Calculated properties

At the transition-state theory on r2SCAN+rVV10 level, a single Ru adatom on Cu(111) with Ga in a quarter of its top layer (remark: not checked against measurements; the added element's arrangement is assumed; only a scale, as the barrier is under 3 kT) shows a site-to-site jump frequency per path along the easiest direction at 250 °C of 1.5e+11 s⁻¹ and a site-to-site jump frequency per path along the easiest direction at 400 °C of 2.7e+11 s⁻¹.
At the transition-state theory on RPBE with PBEsol's prefactor level, a single W adatom on Ru(0001) with Si in a quarter of its top layer (remark: not checked against measurements; the added element's arrangement is assumed) shows a site-to-site jump frequency per path along the easiest direction at 25 °C of 69 s⁻¹, a site-to-site jump frequency per path along the easiest direction at 100 °C of 9100 s⁻¹, a site-to-site jump frequency per path along the easiest direction at 250 °C of 2.4e+06 s⁻¹ and a site-to-site jump frequency per path along the easiest direction at 400 °C of 5.2e+07 s⁻¹.
At the transition-state theory on r2SCAN+rVV10 level, a single Mo adatom on one layer of pseudomorphic Nb on Mo(110) (remark: not checked against measurements; the added element's arrangement is assumed) shows a site-to-site jump frequency per path along the easiest direction at 25 °C of 1.6e+07 s⁻¹, a site-to-site jump frequency per path along the easiest direction at 100 °C of 1.7e+08 s⁻¹, a site-to-site jump frequency per path along the easiest direction at 250 °C of 2.5e+09 s⁻¹ and a site-to-site jump frequency per path along the easiest direction at 400 °C of 1.1e+10 s⁻¹.